monoclinic LuAlSi2O7 (#5) / AM05 / volume 10.9 Å³ per atom
CdSn4S5 (I4) / r²SCAN / volume 24.9 Å³ per atom
tetragonal ZrPtCoZn (#119) / PBEsol+SOC / density of states within about 0.2 eV of the Fermi level 0.448 states/eV per atom / largest spin moment on one atom 0.989 μB / largest orbital moment on one atom, in size 0.034 μB
alpha-GeTe, -1% [1-100] uniaxial strain / LDA (remark: without LO-TO splitting) / highest zone-center phonon 138 cm⁻¹; vs expt.: unstrained GeTe (rhombohedral, R3m): highest zone-centre phonon 122 cm⁻¹ (A1 mode, Raman)